Task: estimate the r²SCAN+rVV10 result for BaSn5S6 (space group Pmn2_1, no. 31).
Answer: bulk modulus K 34 GPa

Task: estimate the r2SCAN result for LaSbSiO6 (space group P6_322, no. 182).
Answer: bulk modulus K 165 GPa